Simulation summary

| crystal | functional | remark | density of states within about 0.2 eV of the Fermi energy [states/eV per atom] |
|---|---|---|---|
| tetragonal barium iron arsenide | PBE | doubtful | 0.636 |